We ran PBEsol ΔSCF on r2SCAN+rVV10 geometries on a surface Sn atom (bonded to 5 O, and to O of the adsorbate; 2.0 Å below the adsorbate-free surface's top heavy atom) beside the adsorbed product of the step OH* + MeSO3H → O3SMe* + H2O on hydroxylated rutile SnO2(110), with 4.7 terminal OH and 4.7 bridging OH per nm² (coverage 0.78 per nm²) (remark: its lab check passed, but had no case like this; the product may have lower forms) and found that its Sn 3d5/2 chemical shift referenced to the substrate's own Sn 3d5/2 line is 0.33 eV.

When a Sn atom (in C4H12N2Sn; bonded to 2 N, and to 4 O of the surface) of the adsorbed product of the step O-H* + O-Sn(NMe2)3* → (O)2Sn(NMe2)2* + HNMe2 (earlier: Sn(NMe2)4 binds at O-H and loses NMe2 as HNMe2) on hydroxylated β-Ga2O3(010), with 5.8 terminal OH and 5.8 bridging OH per nm² (coverage 0.73 per nm²) is calculated with PBEsol ΔSCF on r2SCAN+rVV10 geometries (remark: not checked against measurements; the product may have lower forms), the chemical shift of the Sn 3d5/2 binding energy relative to Sn bonded to 4 N in gaseous Sn(NMe2)4 is -0.48 eV.

We ran PBEsol ΔSCF on r2SCAN+rVV10 geometries on a Sn atom (in C4H13N2OSn; bonded to O and 2 N, and to 2 O of the surface) of the adsorbed product of the step O-Sn(NMe2)3* + H2O → O-Sn(NMe2)2(OH)* + HNMe2 (earlier: Sn(NMe2)4 binds at O-H and loses NMe2 as HNMe2) on hydroxylated bixbyite In2O3(111), with 3.4 bridging OH per nm² (coverage 0.56 per nm²) (remark: not checked against measurements; the product may have lower forms) and found that its chemical shift of the Sn 3d5/2 binding energy relative to Sn bonded to 4 N in gaseous Sn(NMe2)4 is -1.08 eV.

When a Sn atom (bonded to 4 N) of intact adsorbed Sn(NMe2)4 on (101) facet of SiO2 in the α-cristobalite phase capped with 4.9 F per nm² (areal coverage of 0.61 per square nanometer) is calculated with HSE06 ΔSCF on r2SCAN+rVV10 geometries (remark: not checked against measurements), the chemical shift of the Sn 3d5/2 binding energy relative to Sn bonded to 4 N in gaseous Sn(NMe2)4 is 1.24 eV.